When the arsenic diffusion step along Si(2+)-O-Ge, where Ge replaces Si(4+), at the SiO2-on-Si(001) interface (model A, across 6, Si-O-Si angle 136 degrees) is calculated with HSE06, the formation energy (reference: atom in c-Si) is 3.38 eV.